Simulation summary

We ran GW (G0W0 from PBE) on trigonal ScInAl2O6 in P-3m1 and found that its computed smallest direct gap is 4.947 eV. We ran GGA-PBEsol on BaPbSn2O6 in P4/mmm (+1% uniaxial strain along [100]) and found that its unit-cell parameter c is 8.185 angstrom, its crystallographic density Dx is 8.095 g/cm³, its mean nearest-neighbour distance is 2.218 angstrom, its shortest Sn–neighbor distance in the first coordination shell is 2.025 angstrom, its maximum first-shell bond length around tin is 2.074 angstrom and its ⟨ε⊥⟩ is -0.242 %.